NiTe (R-3m, rhombohedral), uniaxially strained by -1% along [1-100]
functional: rVV10
N(E) within ~0.2 eV of E_F: 0.744 states/eV per atom
mean Fermi velocity ⟨v_F⟩: 4.629 10⁵ m/s
energy difference ΔE with respect to the unstrained lattice: 0.457 meV per atom
applied uniaxial stress (σ > 0 for tension): -0.679 GPa

Sc2Ni2Zn (Immm, orthorhombic)
functional: hybrid DFT (HSE06)
N(E) within ~0.2 eV of E_F: 0.473 states/eV per atom

La2PtCuP2 (P-6m2, hexagonal)
functional: DFT (r2SCAN)
N(E) within ~0.2 eV of E_F: 0.697 states/eV per atom
intraband plasma frequency ω_p (isotropic average): 2.486 eV
ab-plane unscreened plasma frequency: 2.839 eV
Drude ħω_p (c-axis component): 1.557 eV
direction-averaged ρλ: 22.85 10⁻¹⁶ Ω m²
basal-plane ρλ: 19.55 10⁻¹⁶ Ω m²

IrNiCu4 (P4/mmm, tetragonal)
functional: SCAN+rVV10
N(E) within ~0.2 eV of E_F: 0.713 states/eV per atom